Calculated properties

[r2SCAN+D3(BJ)-ATM] Y2OBr2, neutral O vacancy in a sheet, 20-atom cell: theoretical occupied-unoccupied gap = 0.000 eV
[optB88-vdW] InAl5As5Sb in Pm, No. 6, neutral antimony interstitial (Sb(i)), supercell of 24 atoms: theoretical occupied-unoccupied gap = 0.000 eV
[HSE] Ge11Si in R3, neutral Si vacancy, 48-atom cell: theoretical occupied-unoccupied gap = 0.000 eV
[DD-r2SCANH] CuBC4N4 in P-43m, No. 215, substitutional mercury impurity at the copper site (HgCu), substituted fraction x = 1/4: theoretical occupied-unoccupied gap = 3.146 eV, net spin magnetic moment per cell = 1 μB, max. atomic spin moment m_s = 0.505 μB
[GGA-PBEsol] CdHg3S2Te2 in R3m, No. 160: theoretical occupied-unoccupied gap = 0.000 eV
[DD-RSH-CAM] AuBiO2 in C2/m, No. 12, neutral bismuth-on-gold antisite (BiAu) (site 2 of 2), supercell of 32 atoms: theoretical occupied-unoccupied gap = 0.773 eV, net spin magnetic moment per cell = 2 μB
[vdW-DF-cx] ZrPtS3Se in P3m1, No. 156, substitutional antimony impurity at the sulfur site (SbS) (site 3 of 3), substituted fraction x = 1/12: theoretical occupied-unoccupied gap = 0.000 eV
[r2SCAN+D3(BJ)] KTl in Cmce, neutral Tl vacancy (4-fold site), 24-atom cell: theoretical occupied-unoccupied gap = 0.000 eV
[HSE] Ruddlesden-Popper Sr2TiO4 in I4/mmm, Y substituting for Sr, 1 in 10: theoretical occupied-unoccupied gap = 0.000 eV
[r2SCAN+D3(BJ)-ATM] Ga7P2As5 in I-4m2, No. 119, neutral phosphorus-site vacancy (VP), supercell of 28 atoms: theoretical occupied-unoccupied gap = 0.000 eV
[mBEEF] Hg4SSeTe2 in I-42m, No. 121, neutral mercury-site vacancy (VHg), supercell of 32 atoms: theoretical occupied-unoccupied gap = 0.000 eV
[GGA-PBEsol] Cd2HgSTe2 in I-4m2, No. 119: theoretical occupied-unoccupied gap = 0.000 eV